With r²SCAN+U, we obtain for rhombohedral nickel(III) fluoride (space group No. 148) a lead of parallel spins over the best other order of 9 meV per magnetic atom.

With r²SCAN, we obtain for cubic Fe2CoRh (space group No. 225) a lead of parallel spins over the best other order of 189 meV per magnetic atom.

With r²SCAN+rVV10, we obtain for NiCoO3 (space group R-3) a lead of parallel spins over the best other order of 58.2 meV per magnetic atom.

With r²SCAN+U+rVV10, we obtain for monoclinic KLiMn2O4 (space group No. 12) a lead of parallel spins over the best other order of -50.2 meV per magnetic atom.

Calculations on RbCrCl3 (space group Pm-3m) with GGA-PBE yield a lead of parallel spins over the best other order of 75 meV per magnetic atom.

Calculations on ZnMnWBr7 (space group C2) with r²SCAN+U+rVV10 yield a lead of parallel spins over the best other order of -152 meV per magnetic atom.

With r²SCAN+U, we obtain for TlFeO2 (space group Ima2) a lead of parallel spins over the best other order of -304.1 meV per magnetic atom.

With r²SCAN+rVV10, we obtain for orthorhombic RbFeTe2 (space group No. 22) a lead of parallel spins over the best other order of -325 meV per magnetic atom.

Calculations on FeVSiO5 (space group C2/c) with r²SCAN+U yield a lead of parallel spins over the best other order of -136.6 meV per magnetic atom.

Calculations on orthorhombic ferric orthophosphate (space group No. 21) with r²SCAN yield a lead of parallel spins over the best other order of -48.2 meV per magnetic atom.

Calculations on rhombohedral LiMgTiOsO6 (space group No. 146) with r²SCAN yield a lead of parallel spins over the best other order of -67 meV per magnetic atom.

Calculations on tetragonal Ba3FeOsO7 (space group No. 107) with r²SCAN+U yield a lead of parallel spins over the best other order of -159 meV per magnetic atom.

With r²SCAN, we obtain for triclinic Ag3F8 (space group No. 2) (remark: the magnetic order is undecided) a lead of parallel spins over the best other order of 0.0 meV per magnetic atom.

Calculations on orthorhombic CsFeO2 (space group No. 62) with r²SCAN+U yield a lead of parallel spins over the best other order of -362 meV per magnetic atom.

With r²SCAN, we obtain for monoclinic manganese(III) oxide hydroxide (space group No. 12) a lead of parallel spins over the best other order of -61 meV per magnetic atom.

With r²SCAN, we obtain for TaMn6Ir6 (space group Cmmm) a lead of parallel spins over the best other order of -384 meV per magnetic atom.

With r²SCAN, we obtain for Mn3Fe2Se6 (space group P-3m1) a lead of parallel spins over the best other order of -223 meV per magnetic atom.

Calculations on monoclinic CaGdAgS3 (space group No. 12) with r²SCAN+rVV10 yield a lead of parallel spins over the best other order of -2 meV per magnetic atom.

With r²SCAN, we obtain for Mg2ScRuO6 (space group Pc) a lead of parallel spins over the best other order of -16 meV per magnetic atom.

With r²SCAN+U+rVV10, we obtain for tetragonal K2NiMnCl6 (space group No. 127) a lead of parallel spins over the best other order of -87 meV per magnetic atom.

Calculations on CeIr2ZnSi (space group P4/nmm) with GGA-PBE yield a lead of parallel spins over the best other order of 1 meV per magnetic atom.

With r²SCAN+rVV10, we obtain for orthorhombic CsFeSnS3 (space group No. 69) a lead of parallel spins over the best other order of -363.2 meV per magnetic atom.

With r²SCAN, we obtain for rhombohedral NaFeO3 (space group No. 148) a lead of parallel spins over the best other order of -101 meV per magnetic atom.

With r²SCAN+U, we obtain for rhombohedral CdMnO2 (space group No. 166) a lead of parallel spins over the best other order of -37 meV per magnetic atom.

With r²SCAN, we obtain for TaVMn (space group Imma) a lead of parallel spins over the best other order of -14 meV per magnetic atom.

With r²SCAN, we obtain for CaMn3C4 (space group P-43m) a lead of parallel spins over the best other order of 97 meV per magnetic atom.

With r²SCAN+U, we obtain for trigonal K2Fe4O7 (space group No. 162) a lead of parallel spins over the best other order of -268.9 meV per magnetic atom.

With r²SCAN, we obtain for orthorhombic NaRuO3 (space group No. 52) a lead of parallel spins over the best other order of -265 meV per magnetic atom.

With r²SCAN, we obtain for cubic Mn2NbSn (space group No. 225) a lead of parallel spins over the best other order of 116 meV per magnetic atom.

Calculations on monoclinic LiCrF4 (space group No. 13) with GGA-PBE yield a lead of parallel spins over the best other order of 0.0 meV per magnetic atom.

Calculations on tetragonal BaSrNiPoO6 (space group No. 82) with r²SCAN+U yield a lead of parallel spins over the best other order of -58 meV per magnetic atom.

With r²SCAN+U+rVV10, we obtain for monoclinic lithium manganese dioxide (space group No. 8) a lead of parallel spins over the best other order of -58.9 meV per magnetic atom.